Calculated properties

formula & symmetry & case & theory & remark & magnetic moment [μ_B/atom] & observed \\
\hline
orthorhombic V-Pd-Au compound VPd$_{4}$Au$_{3}$ & Fmmm & -1% isotropic strain within the (001) plane & r2SCAN meta-GGA & - & 0.0 & - \\
monoclinic Cu$_{4}$MnSi$_{2}$S$_{7}$ & C2 & - & TASK & - & 0.4 & - \\
tetragonal nickel gallium germanide (Ni$_{9}$GaGe$_{2}$) & I4/mmm & I4/mmm site ordering, fraction of unlike pairs = 67% & N12 & - & 0.0 & - \\
Ni4SnSiO8 & F-43m & spins parallel & r2SCAN meta-GGA & - & 0.6 & - \\
rhombohedral zinc iron germanide (Zn$_{2}$Fe$_{3}$Ge) & R$\bar{3}$m & parallel (FM) spin order & r2SCAN meta-GGA & - & 1.1 & - \\
gamma-Fe & - & -1.5% uniaxial strain parallel to [110] & MS2 & - & 2.5 & Fe (fcc, Fm-3m): saturation moment per atom = 2.5 μB (film, metastable fcc, epitaxial, high-spin, lattice constant 3.65 A) \\
hexagonal uranium iridium boride (UIr$_{3}$B$_{2}$) & P6/mmm & +1.5% uniaxial strain parallel to [0001] & HSE06 hybrid DFT & - & 0.3 & - \\
SrMn3O4 & P4/mmm & - & GGA-PBEsol & doubtful & 1.3 & - \\
tetragonal CrLi$_2$RbO$_4$ & No. 121 & spin-polarized, FM & PBEsol+SOC & - & 0.1 & - \\
MnB & I41/amd & - & AM05 & - & 0.9 & MnB (Pnma): saturation moment per atom = 0.96 μB \\
tetragonal barium calcium manganese oxide (BaCaMnO$_{4}$) & I4mm & in the BaSrMnO$_{4}$ lattice & HISS & - & 0.0 & - \\
cubic indium manganese zinc fluoride (In$_{2}$MnZnF$_{6}$) & Fm$\bar{3}$m & -1% uniaxial strain parallel to [110] & N12 & - & 0.5 & - \\
monoclinic chromium sulfide (Cr$_{7}$S$_{8}$) & C2/m & - & GGA-PBEsol & not the ground state & 1.1 & - \\
triclinic Cr-Al compound Cr$_{4}$Al$_{11}$ & P$\bar{1}$ & at 12 gigapascals & r2SCAN meta-GGA & doubtful: the cells may differ in a second way, such as a distortion that only some of them made, so their differences needn't come from the stated change & 0.1 & - \\
tetragonal zinc vanadium oxide (ZnV$_{2}$O$_{4}$) & I4$_{1}$/amd & +2% isotropic strain within the (100) plane & HSE06 hybrid DFT & - & 0.0 & - \\
trigonal VMo$_{4}$S$_{4}$Se$_{6}$ & P3m1 & - & HSE06 hybrid DFT & - & 0.1 & - \\
monoclinic Co-Ni-Cu compound Co$_{2}$NiCu$_{2}$ & C2/m & - & optPBE-vdW & - & 0.7 & - \\
orthorhombic iron cobalt boride (FeCo$_{2}$B) & Pnma & (010) biaxial strain, ε$_{∥}$ = +2.4%, ε$_{⊥}$ = 0 & r2SCAN meta-GGA & - & 1.4 & - \\
CrFe5Cu2 & I4/mmm & - & r2SCAN meta-GGA & doubtful & 1.3 & - \\
R-phase BiFeO$_{3}$ & - & - & vdW-DF-cx & - & 0.0 & BiFeO3 (perovskite): saturation moment per atom = 0.01 μB (in a saturating field, 5 K, weak ferromagnetism of canted antiferromagnet, epitaxial film, SQUID magnetometry) \\
monoclinic Pt-Ni compound Pt$_{3}$Ni$_{4}$ & C2/m & - & DFT-LDA & - & 0.5 & - \\
trigonal barium niobium iron sulfide (Ba$_{3}$NbFe$_{2}$S$_{9}$) & P$\bar{3}$m1 & - & OFR2 & - & 0.5 & - \\
orthorhombic W-Pt-Co compound WPt$_{2}$Co & Cmcm & at 6 gigapascals & v2-sregTM & - & 0.2 & - \\
tetragonal Fe-Co-Ni compound Fe$_{5}$CoNi$_{2}$ & I4/mmm & +2% isotropic strain within the (001) plane & GGA-PBEsol & - & 1.9 & - \\